DFT results

## a-InGaZnO<sub>4</sub> model prepared by cooling at 3 K/ps, In atom (bonded to 6 O; 3.19 Å from the defect) at interstitial H (charge -1; as a hydroxyl; nearest metals Ga at 2.4 Å, In at 2.5 Å, In at 2.8 Å, In at 3.2 Å and Zn at 3.3 Å)
HSE06 on r2SCAN geometries results
remark: such values missed their lab check, which had only other elements; a learned potential made the glass; it may ionize in a larger cell; metals trap two of the electrons, and in HSE06 such forms are almost never as stable as charge +1; includes a lasting rearrangement of the glass; the sign means little, as η is near 1
¹¹⁵In quadrupolar coupling constant C_Q: -131 MHz